| Compound | Method | Remark | Result |
|---|---|---|---|
| organosilicate glass (SiCOH) with CH2 as a quarter of its bridges | DD-PBE0 on r2SCAN+rVV10 cells | the glass is a bond-switching model | computed gap including Urbach-type tail states 8.67 eV |
| In-Ga-Mg-O in the amorphous phase, cation composition In:Ga:Mg = 1:1:1 | DFT-HSE06 | a learned potential made the glass; not checked against measurements; this method's gaps are too narrow, to judge by measurements on In-Ga-Zn oxides; larger cells give narrower gaps | computed E_g with tail states 2.93 eV |
| amorphous-phase Si₄O₅N₂ | DD-PBE0 on r2SCAN+rVV10 cells | a learned potential made the glass | computed gap including Urbach-type tail states 7.70 eV |
| amorphous In-Ga oxide (In:Ga = 3:1) | HISS | a learned potential made the glass; larger cells give narrower gaps | computed E_g with tail states 3.22 eV |
| amorphous In-Ga-O (In:Ga = 1:2) | DD-PBE0 | a learned potential made the glass; larger cells give narrower gaps | computed E_g with tail states 3.95 eV |
| In-Ga-Zn-O in the amorphous phase, cation composition In:Ga:Zn = 1:1:4 | G0W0@r2SCAN | a learned potential made the glass; larger cells give narrower gaps | computed E_g with tail states 2.82 eV |
| In-Ga-Zn-O in the amorphous phase, cation composition In:Ga:Zn = 1:4:1 | DD-PBE0 | a learned potential made the glass; larger cells give narrower gaps | computed E_g with tail states 4.12 eV |
| porous organosilicate glass (SiCOH) with two methyl groups to three Si | DD-PBE0 on r2SCAN+rVV10 cells | the glass is a bond-switching model | computed gap including Urbach-type tail states 10.24 eV |
| amorphous In-Ge-O (In:Ge = 5:1) | DD-PBE0 | a learned potential made the glass; not checked against measurements; larger cells give narrower gaps | computed E_g with tail states 3.01 eV |
| organosilicate glass (SiCOH) with one methyl group to each Si | HSE06 on r2SCAN+rVV10 cells | the glass is a bond-switching model | computed gap including Urbach-type tail states 6.88 eV |
| amorphous SnO2 | HISS | a learned potential made the glass; not checked against measurements; larger cells give narrower gaps | computed E_g with tail states 2.99 eV |
| In-Al-Zn-O in the amorphous phase, cation composition In:Al:Zn = 3:1:2 | DD-RSH-CAM (Thomas-Fermi range) | a learned potential made the glass; not checked against measurements; this method's gaps are too wide, to judge by measurements on In-Ga-Zn oxides; larger cells give narrower gaps | computed E_g with tail states 4.16 eV |
| amorphous InGaZnO4 of low density (5.53 g/cm³) | G0W0@r2SCAN | a learned potential made the glass; larger cells give narrower gaps | computed E_g with tail states 3.06 eV |
| amorphous In-Ga-Sn oxide (In:Ga:Sn = 1:1:1) | DFT-HSE06 | a learned potential made the glass; not checked against measurements; this method's gaps are too narrow, to judge by measurements on In-Ga-Zn oxides; larger cells give narrower gaps | computed E_g with tail states 2.48 eV |
| In-W-Zn-O in the amorphous phase, cation composition In:W:Zn = 3:1:2 | DD-PBE0 | a learned potential made the glass; not checked against measurements; larger cells give narrower gaps | computed E_g with tail states 3.68 eV |
| silicon-rich hydrogenated amorphous silicon nitride (SiN:H) with 13% H | HSE06 on r2SCAN+rVV10 cells | the glass is a bond-switching model | computed gap including Urbach-type tail states 3.29 eV |
| amorphous In-Zn oxide (In:Zn = 5:1) | G0W0@r2SCAN | a learned potential made the glass; larger cells give narrower gaps | computed E_g with tail states 2.08 eV |